First-principles data

Cs4U(SCN)8 (P4/n, No. 85) by r2SCAN+rVV10 → mean on-site interatomic force constant (IFC) for Cs 25 N/m, mean on-site interatomic force constant (IFC) for U 280 N/m, mean on-site interatomic force constant (IFC) for C 750 N/m, mean on-site interatomic force constant (IFC) for N 589 N/m, mean on-site interatomic force constant (IFC) for S 225 N/m
Sc2VO4(AsO4) (I-4m2, No. 119) by r²SCAN → mean on-site interatomic force constant (IFC) for Sc 195 N/m, mean on-site interatomic force constant (IFC) for V 820 N/m, mean on-site interatomic force constant (IFC) for As 792 N/m, mean on-site interatomic force constant (IFC) for O 265 N/m
KAlTe2 (I4/mcm, No. 140) by r2SCAN+rVV10 → mean on-site interatomic force constant (IFC) for K 27 N/m, mean on-site interatomic force constant (IFC) for Al 129 N/m, mean on-site interatomic force constant (IFC) for Te 94 N/m
UFe2Ge2 (I4/mmm) by r²SCAN → mean on-site interatomic force constant (IFC) for U 123 N/m, mean on-site interatomic force constant (IFC) for Fe 114 N/m, mean on-site interatomic force constant (IFC) for Ge 171 N/m